We ran r2SCAN+D3(BJ) on monoclinic C₆H₆IP [P2₁/m, No. 11] and found that its average volume per atom is 13 Å³ per atom.